Simulation summary

Task: estimate the TASK result for Al substituting for Ga near the a-Al₂O₃/a-InGaZnO₄ interface (4-coordinated site (all O) in amorphous InGaZnO₄, 6.3 Å away from interface 1) (remark: one site in one model; shallow levels aren't counted).
Answer: stable charge across the gap of amorphous InGaZnO4 0.00 e